Computed values

| crystal | space group | method | remark | result |
|---|---|---|---|---|
| Cd4AtCl7 | P1 | PBEsol | doubtful | harmonic mean of the directional hole effective masses 1.820 m0 |
| CN<sub>4</sub>Na<sub>4</sub>Si | No. 12 | r2SCAN | doubtful | harmonic mean of the directional hole effective masses 2.285 m0 |
| Al<sub>3</sub>C<sub>6</sub>Ga<sub>5</sub> | No. 6 | r2SCAN | - | harmonic mean of the directional hole effective masses 0.452 m0; median photon energy of the optical transitions 5.542 eV; alloy formation enthalpy from the R-3m parent compounds Al<sub>4</sub>C<sub>3</sub> and Ga<sub>4</sub>C<sub>3</sub> 10.39 meV/atom |
| Mg3HfTi2N6 | C2/m | TASK | - | harmonic mean of the directional hole effective masses 0.440 m0 |